Computed values

We ran r²SCAN + Boltzmann transport with a constant mean free path on MoNi3 (space group Pmmn, no. 59) (geometry optimized at the r²SCAN level, axis convention a < c < b) (remark: this method missed its lab check; so anisotropic that a polycrystal's value can lie far from the mean) and found that its single-band carrier concentration at 295 K from the absolute value of the mean RH is 9.06 ×10²² cm⁻³ and its Hall mobility per nanometre of carrier mean free path (T = 295 K) is 0.667 cm²/(V s). When rutile-type tantalum dioxide (DFT-r2SCAN optimised crystal structure) is calculated with r²SCAN + Boltzmann transport with a constant mean free path (remark: this method missed its lab check; the lattice has imaginary phonons at 295 K in one or more functionals; so anisotropic that a polycrystal's value can lie far from the mean), the single-band carrier concentration at 295 K from the absolute value of the mean RH is 2.31 ×10²² cm⁻³ and the Hall mobility per nanometre of carrier mean free path (T = 295 K) is 2.21 cm²/(V s). We ran HSE06 + Boltzmann transport with a constant mean free path on Zr7As4 (space group C2/m, no. 12) (relaxed using the r2SCAN functional, b the shortest axis and a the longest) (remark: the same calculation in r2SCAN missed its lab check; so anisotropic that a polycrystal's value can lie far from the mean) and found that its single-band carrier concentration at 295 K from the absolute value of the mean RH is 1.89 ×10²² cm⁻³ and its Hall mobility per nanometre of carrier mean free path (T = 295 K) is 1.13 cm²/(V s). We ran LAK + Boltzmann transport with a constant mean free path on ruthenium (Ru) (DFT-r2SCAN optimised crystal structure) (remark: the same calculation in r2SCAN missed its lab check) and found that its single-band carrier concentration at 295 K from the absolute value of the mean RH is 24.1 ×10²² cm⁻³ and its Hall mobility per nanometre of carrier mean free path (T = 295 K) is 0.565 cm²/(V s). We ran r²SCAN + Boltzmann transport with a constant mean free path on L12 YPt3 (space group Pm-3m) (r2SCAN structure) (remark: this method missed its lab check) and found that its single-band carrier concentration at 295 K from the absolute value of the mean RH is 2.05 ×10²² cm⁻³ and its Hall mobility per nanometre of carrier mean free path (T = 295 K) is 2.81 cm²/(V s). When Heusler LiAg2In (DFT-r2SCAN optimised crystal structure) is calculated with LAK + Boltzmann transport with a constant mean free path (remark: the same calculation in r2SCAN missed its lab check), the single-band carrier concentration at 295 K from the absolute value of the mean RH is 9.46 ×10²² cm⁻³ and the Hall mobility per nanometre of carrier mean free path (T = 295 K) is 0.697 cm²/(V s). We ran HSE06 + Boltzmann transport with a constant mean free path on cubic Laves phase NaPt2 (DFT-r2SCAN optimised crystal structure) (remark: the same calculation in r2SCAN missed its lab check) and found that its single-band carrier concentration at 295 K from the absolute value of the mean RH is 3.33 ×10²² cm⁻³ and its Hall mobility per nanometre of carrier mean free path (T = 295 K) is 1.43 cm²/(V s). We ran LAK + Boltzmann transport with a constant mean free path on La3Pd5Si (space group Imma, no. 74) (geometry optimized at the r²SCAN level, axis convention a < c < b) (remark: the same calculation in r2SCAN missed its lab check) and found that its single-band carrier concentration at 295 K from the absolute value of the mean RH is 1.15 ×10²² cm⁻³ and its Hall mobility per nanometre of carrier mean free path (T = 295 K) is 1.70 cm²/(V s).